First-principles data

We ran hybrid DFT (HSE06) on Rb₂KCu₃P₂ (R3̄m) and found that its energy of formation is -0.37 eV/atom. We ran DFT (PBEsol) on Bi₁₂HfO₂₀ (I23) and found that its energy of formation is -1.43 eV/atom. When LuCuBi₂ (P4/nmm) is calculated with SG4, the energy of formation is -0.37 eV/atom. We ran DFT (r2SCAN) on Ca2V2Ni11Pd (I4/mmm) and found that its energy of formation is -0.01 eV/atom. We ran AM05 on Sr₂RhFeSi₂ (P4̄m2) (remark: doubtful: it includes the strain energy of another functional's geometry) and found that its energy of formation is -0.57 eV/atom. We ran SOGGA on Ti₂Cr₂N₃ (I4/mmm) and found that its energy of formation is -1.25 eV/atom. We ran SevenNet-l3i5 (machine-learned potential) on Nb₃CuFe₂ (P4/mmm) (remark: doubtful: it relaxed to a cell whose proportions differ from the given one's by over 8%) and found that its energy of formation is -0.01 eV/atom. We ran BEEF-vdW on C₆H₁₂Cl₂HgN₄O₃ (P1̄) (remark: doubtful: it includes the strain energy of another functional's geometry) and found that its energy of formation is -0.40 eV/atom. When In₆Te₂S (C2/m) is calculated with DFT (PBEsol), the energy of formation is -0.20 eV/atom. We ran rev-vdW-DF2 on In₃B₅N₅As₃ (P3m1) and found that its energy of formation is 0.42 eV/atom. We ran PET-OMat-S (machine-learned potential) on Co₂RhNi₂Al₅ (Amm2) and found that its energy of formation is -0.70 eV/atom. We ran DFT (PBEsol) on HfTa₃V₄ (P4/mmm) and found that its energy of formation is 0.08 eV/atom. When CdZnSe2 (Pna21) is calculated with DFT-LDA (remark: doubtful: it includes the strain energy of another functional's geometry), the energy of formation is -0.53 eV/atom. Measurements on Hf2Si (I4/mcm) find a formation enthalpy of -188.3 kJ/mol. When Hf2Si (I4/mcm) is calculated with RPA@r²SCAN, the energy of formation is -0.71 eV/atom. We ran DFT (r2SCAN) on KCuH₃ (I4/mmm) and found that its energy of formation is -0.07 eV/atom. When TaSi₇C₃Ge₅ (R3m) is calculated with PET-MAD-S 1.6 (machine-learned potential), the energy of formation is 0.30 eV/atom. When MnGa₂Al₆ (P6̄2m) (P6̄2m-type order, 67% pairs of dissimilar atoms) is calculated with PET-OMat-S (machine-learned potential) (remark: not the ground state), the energy of formation is 0.01 eV/atom. When LaAuAl (P6̄m2) is calculated with rSCAN, the energy of formation is -0.79 eV/atom. When C₂H₁₄F₄O₅SZr (P1̄) is calculated with SevenNet-0+D3(BJ) (machine-learned potential), the energy of formation is -1.33 eV/atom. When Hf₂WC₂N (Imm2) is calculated with DFT (r2SCAN), the energy of formation is -0.95 eV/atom. We ran DFT (r2SCAN) on BaSnBi₂ (Cmcm) and found that its energy of formation is -0.47 eV/atom. We ran DFT-LDA on CoB (P6₃/mmc) and found that its energy of formation is -0.38 eV/atom. When Ca2Fe2Pb2C (C2/m) is calculated with DFT (r2SCAN) (remark: doubtful: it includes the strain energy of another functional's geometry), the energy of formation is 0.02 eV/atom. We ran hybrid DFT (HSE06) on PdCu2F5 (C2/m) (remark: doubtful: it includes the strain energy of another functional's geometry) and found that its energy of formation is -1.23 eV/atom. When ordered BaCuP₀.₅As₀.₅ (P6̄m2) is calculated with DFT (PBEsol), the energy of formation is -0.76 eV/atom. As measured, FeSi2 (β-lebeauite, Cmce) has a formation enthalpy of -19.4 kcal/mol (298 K). When γ-FeSi₂ is calculated with DFT-LDA, the energy of formation is -0.42 eV/atom. When Zr₂Ti₂Zn (Cmmm) is calculated with SOGGA, the energy of formation is -0.05 eV/atom. When C9H8BrNO (P-1) is calculated with r²SCAN+D3(BJ) (remark: doubtful: it includes the strain energy of another functional's geometry), the energy of formation is -0.10 eV/atom. When UGe2 (Cmmm) is measured, the formation enthalpy is -20.9 kcal/mol, or -0.302 eV/atom (298 K). When UGe2 (Cmmm) is calculated with PET-OMat-S (machine-learned potential), the energy of formation is -0.27 eV/atom. When B4PAsSb2 (Pmm2) is calculated with DFT (PBEsol), the energy of formation is 0.17 eV/atom. We ran r²SCAN+SOC on TaMo6 (I4/mmm) (remark: doubtful: it includes the strain energy of another functional's geometry) and found that its energy of formation is -0.08 eV/atom. We ran DFT (PBEsol) on Nb₂MoCo (P4/mmm) and found that its energy of formation is -0.06 eV/atom.